Simulation summary

[r2SCAN+D3(BJ)] BiSbSe2Te (Cm): average bond length from Sb to its 6 closest atoms = 2.959 Å, average bond length from Bi to its 6 closest atoms = 3.000 Å
[r2SCAN+D3(BJ)] BiMgSbF12 (P1): average bond length from Sb to its 6 closest atoms = 1.901 Å
[r2SCAN+D3(BJ)] BiSb3Se4Te2 (Cm): average bond length from Sb to its 6 closest atoms = 2.939 Å, average bond length from Bi to its 6 closest atoms = 3.033 Å
[DFT-HSE06] ScSbGa2O6 (Pcc2): average bond length from Sb to its 6 closest atoms = 2.315 Å
[DFT-r2SCAN] Bi2In6SbTe2Se (Cm): average bond length from Sb to its 6 closest atoms = 3.037 Å, average bond length from Bi to its 6 closest atoms = 3.098 Å
[r2SCAN+D3(BJ)] Bi2Sb2SeTe5 (C2/m): average bond length from Sb to its 6 closest atoms = 3.047 Å, average bond length from Bi to its 6 closest atoms = 3.105 Å
[DFT-r2SCAN] Zr3Y3SbAs5 (Cm): average bond length from Sb to its 6 closest atoms = 2.955 Å, average bond length from As to its 6 closest atoms = 2.827 Å
[r2SCAN+D3(BJ)] Bi3SbTe6 (Cm): average bond length from Sb to its 6 closest atoms = 3.096 Å, average bond length from Bi to its 6 closest atoms = 3.149 Å
[DFT-r2SCAN] BiFe2SbO8 (Immm) (remark: not the ground state): average bond length from Sb to its 6 closest atoms = 1.998 Å
[DFT-r2SCAN] Sn4Sr2Sb3As (Cm): average bond length from Sb to its 6 closest atoms = 3.155 Å, average bond length from As to its 6 closest atoms = 3.021 Å